Simulation summary

According to r²SCAN molecular dynamics, one impact of a neutral 5 eV Cl atom on uncovered Mo(110) substrate (incident along the normal, on a line that passes 0.87 Å from Mo at the top and 0.84 Å from Mo 2.1 Å below the top, slab at 0 K, depths below the host's highest atom, negative above it) (remark: one trajectory, not a mean) has a projectile dNN (t = 72.8 fs) of 2.46 Å, a projectile dNN (t = 177 fs) of 2.87 Å, a projectile dNN (t = 299.5 fs) of 2.43 Å, a projectile dNN (t = 415.9 fs) of 3.03 Å and a projectile dNN (t = 612.8 fs) of 2.31 Å. According to rev-vdW-DF2, the reaction HCOOH* → HCOO* + H* on Ir(111) precovered with 1.9 hfac per nm² (1.61 nm² cell, hfac: hexafluoroacetylacetonate) has an oxygen-hydrogen distance in the activated complex (bond being broken) of 1.61 Å, a magnitude of the imaginary vibrational wavenumber at the saddle point, slab kept rigid of 247 cm-1, a transition-state net Bader charge of the adsorbate of -0.32 e and a zero-point energy contribution to the forward activation barrier of -0.16 eV. According to r²SCAN with half a core hole, an O atom (neighbours Zn at 1.93 Å (which has 5 O), In at 2.13 Å (5 O), In at 2.23 Å (6 O), In at 2.61 Å (6 O)) in amorphous In-Ga-Zn oxide (In:Ga:Zn = 2:2:1) (defect-free, quenched sample 8, 1 eV broadening, energy scale calibrated to ZnO's measured peak) (remark: such values missed their lab check; a learned potential made the glass) has an O K-edge absorption onset at a cross section of 0.25 Mb of 531.08 eV, a center of mass of the O K-edge XAS spectrum between 528 and 548 eV of 538.54 eV, an O K-edge XAS peak position (1st of 6 peaks) of 532.5 eV, an O K-edge photoabsorption peak location (no. 2 of 6) of 534.4 eV, an energy of the 3rd of 6 absorption maxima at the oxygen K edge of 537.8 eV and an O K-edge XAS peak position (4th of 6 peaks) of 539.2 eV. At the optB86b-vdW on r²SCAN geometries level, a vanadium-for-Hf substitution in HfN in Fm-3m (rich limits set by the pure elements or spontaneous vacancies, ignoring other compounds) (remark: not checked against measurements) shows a V impurity formation energy in the Hf-rich limit, referenced to bulk V of 1.33 eV and a V impurity formation energy in the N-rich limit, referenced to bulk V of -0.33 eV. According to DFT (PBEsol), a Na adatom on bare MgO(100) (remark: the same calculation in r2SCAN+rVV10 missed its lab check on metal adatoms) has an Ead, free-atom reference (negative for exothermic adsorption) of -0.348 eV. According to ωB97X-D3(BJ), the transition state of the gas-phase ligand exchange Pt(acac)2 + BCl3 → Pt(acac)Cl + BCl2OC(CH3)(CHC(CH3)(O)) (singlet path, step 2 of 2; acac: acetylacetonate) has an absolute frequency of the imaginary mode of 37 cm-1 and a Hirshfeld charge of the first reactant fragment of 0.27 e. At the r²SCAN+rVV10 level, the reaction N-GaMe2* + N2H4 → N-GaMe(NHNH2)* + CH4 (co-reactant's ligand exchange; following N-H* + GaMe3 → N-GaMe2* + CH4; the grafted Ga is bonded to one N and one NH2 of the surface) on GaN(10-10) passivated with one NH2 group per top-layer Ga and one H atom per top-layer N (0.99 nm² cell) shows a newly formed Ga–N bond distance in the final state of 1.91 Å and a newly formed H–N bond distance in the final state of 1.03 Å. At the HSE06 hybrid DFT level, Sr_In in ordered In0.25Al0.75As in P-43m (an ordered alloy, with the pure elements as reservoirs) (remark: not checked against measurements) shows a formation energy (EF = Eg/2) of 0.58 eV, a lowest-formation-energy charge state at midgap of -1 e, a formation energy in the +1 charge state with the Fermi level at the valence band maximum of 1.05 eV, a formation energy in the 0 charge state with the Fermi level at the valence band maximum of 1.17 eV and a formation energy in the -1 charge state with the Fermi level at the valence band maximum of 1.66 eV. According to r2SCAN meta-GGA, Si_Ga-O_P in GaP (charge 0, atom: O with 1 Si at 1.62 Å and 1 Ga at 1.97 Å, part of the defect) has a ground-state q_Bader(O) of -1.48 e. At the r2SCAN meta-GGA level, an O atom (bonded to 1 Ga and 3 Zn; to 2 Ga and 2 Zn without the defect; 2.85 Å from the defect) at an O vacancy (charge +2; the missing O was bonded to 3 Zn; nearest metals Zn at 2.1 Å, Zn at 2.7 Å, Zn at 2.7 Å, Ga at 3.2 Å and Zn at 3.3 Å) in amorphous Ga-Zn oxide (Ga:Zn = 1:2) (remark: such values missed their lab check; a learned potential made the glass; includes a lasting rearrangement of the glass) shows a ¹⁷O QCC (C_Q) of 2.17 MHz and a quadrupolar asymmetry of 0.86. According to r2SCAN meta-GGA, Ga_i-Ca_Ga in β-Ga2O3 (in its lowest form at each charge) (remark: not checked against measurements) has a relaxation volume ΔV_rel of the +2 charge state, Fermi energy at the valence band edge of 18.4 Å³, a charge-state +2 relaxation volume, Fermi level pinned to the conduction band edge of 32.9 Å³, a strain derivative of the defect formation energy, dE_f/dε, for biaxial tension in the (001) plane, q = +2, EF at the VBM of -142 meV/% and a strain sensitivity of the charged-state formation energy at the VBM, q = +2, uniaxial tensile stress along [100], signed per unit tensile strain of -54 meV/%. According to r²SCAN + transition-state theory with a kT/h prefactor, a Si dangling bond back-bonded to three C atoms near the SiO2/4H-SiC(11-20) interface (0.8 Å into the 4H-SiC from interface 1, total charge 0, reaction: Si-H + HF → Si-F + H2) (remark: one path at one site in one model; not checked against measurements) has a log₁₀ of the forward reaction rate (s⁻¹) including zero-point energy at 125 °C of -10.4, a log₁₀ of the forward reaction rate (s⁻¹) including zero-point energy at 400 °C of -0.6, a base-10 logarithm of the reverse rate constant (s⁻¹) including zero-point energy at 125 °C of -4.0 and a base-10 logarithm of the reverse rate constant (s⁻¹) including zero-point energy at 400 °C of 3.1. According to PBEsol ΔSCF on r²SCAN+rVV10 geometries, a Si atom (in C6H18SbSi2Zn; bonded to 3 C and Sb; one of 2 alike) of the adsorbed product of the step O-ZnCl* + Sb(SiMe3)3 → O-Zn(Sb(SiMe3)2)* + SiMe3Cl (earlier: ZnCl2 binds at O-H and loses Cl as HCl) on α-cristobalite SiO2(101) with 4.9 Q³ silanols/nm² (coverage 0.61 per nm²) (remark: not checked against measurements; the product may have lower forms; less sure, as electrons probably drifted into a level that the hole pulls down) has a core-level Si 2p3/2 binding-energy shift (relative to Si bonded to 3 C and Sb in gaseous Sb(SiMe3)3) of 0.12 eV. According to r2SCAN meta-GGA, a Ga atom (bonded to 4 O; 3.90 Å from the defect) at an O vacancy with one H 2.7 Å away (charge -1; as H on metal; the missing O was bonded to 2 In and 1 Zn; the metals nearest to the vacant site are Zn at 1.7 Å, In at 1.7 Å, In at 2.3 Å, Zn at 3.2 Å and In at 3.3 Å) in amorphous InGaZnO4 of low density (5.53 g/cm³) (remark: such values missed their lab check; a learned potential made the glass; metals trap two of the electrons, and in HSE06 such forms are almost never as stable as charge +1) has a gallium-71 quadrupolar coupling C_Q of -14.4 MHz and a quadrupolar asymmetry of 0.76. According to HSE06 hybrid DFT, Zr_La-N_O in A-La2O3 (in its lowest form at each charge) (remark: not checked against measurements) has an Ω_rel at q = 0 of -2.5 Å³, a biaxial strain coefficient of the formation energy, (001) plane, tensile strain positive, charge state q = 0 of 74 meV/% and a formation energy change per unit tensile strain under [100] uniaxial stress, defect charge 0 of 13 meV/%. At the ωB97X-D3(BJ) level, the reactant complex of the gas-phase oxidative addition Rh(EtCp) + PH3 → RhH(EtCp)(PH2) (triplet) shows a P–H distance (bond broken in the reaction) of 1.41 Å, a MBO of the P–H bond that breaks in the reaction of 0.94, a distance between the Rh and P atoms that become bonded in the reaction of 2.25 Å, a Mayer bond index of the Rh-P bond that the reaction creates of 0.87, a distance between the Rh and H atoms that become bonded in the reaction of 3.14 Å and a Mayer bond index of the Rh-H bond that the reaction creates of 0.00.